Computed values

Calculations on a sheet of InSb3Te6 [Cm] (2 layers) with PBE+D3(BJ) (remark: doubtful) yield an ionization potential of 4.73 eV.
With DFT-r2SCAN, we obtain for a 2D slab of ordered CdI0.25Br1.25Cl0.5 (remark: doubtful) an ionization potential of 7.17 eV.
With PBE+D3(BJ), we obtain for a 2D slab of α-HfNBr (2 layers) an ionization potential of 6.10 eV.
Calculations on alpha-cristobalite-like CO2(100) surface (4.0 Å film) with DFT-r2SCAN yield an ionization potential of 8.32 eV.
With LAK, we obtain for the (100) surface of Cd2Hg3SeTe4 [Imm2] (9.1 Å film) an ionization potential of 5.24 eV.
With HSEsol, we obtain for a 2D slab of Ge1 Sb2 Se2 Te2 (remark: doubtful) an ionization potential of 6.28 eV.
With HSE06@PBE, we obtain for the (010) surface of GeSi2N4 [P21/m] (4.4 Å film) an ionization potential of 6.77 eV.
Calculations on Ge3 Si1 Sn2(010) surface [Cm, monoclinic] (8.4 Å film, hydrogen-capped) with DFT-PBE yield an ionization potential of 4.25 eV.